| Formula | Space group | Case | Method | Remark | Axial component of the ⁴⁷Ti hyperfine tensor, (A∥ − a_iso)/2 [MHz] |
|---|---|---|---|---|---|
| wurtzite aluminum nitride | P6₃mc, #186 | pair made of a titanium atom occupying an aluminum lattice site and an oxygen atom occupying a nitrogen lattice site, charge +1, spin 1/2, about Cs symmetry, nucleus: Ti with 3 N at 1.94 to 2.07 Å and 1 O at 2.10 Å, part of the defect and with the most spin | r2SCAN on HSE06 geometries | transition-metal guests' couplings missed their lab check; the orbital term is left out, and may be large; in a test radical the isotropic part was over 25% off the all-electron value | 14.7 |
| rutile (titania) | - | palladium atom occupying a titanium lattice site, charge -2, spin 1, about D2h symmetry, nucleus: Ti with 6 O at 1.86 to 2.03 Å, 3.53 Å from the atom with the most spin, mean of 4 alike | DD-PBE0 on HSE06 geometries | hardly checked against measurements for such a metal; the orbital term is left out, and may be large | 0.30 |